First-principles data

| formula | space group | case | method | surface energy [J/m2] |
|---|---|---|---|---|
| rhombohedral Bi4Se | No. 166 | (0001) surface plane | r2SCAN+D4 | 0.2 |
| orthorhombic Li4OSr | No. 47 | (100) surface plane | DFT-r2SCAN | 0.4 |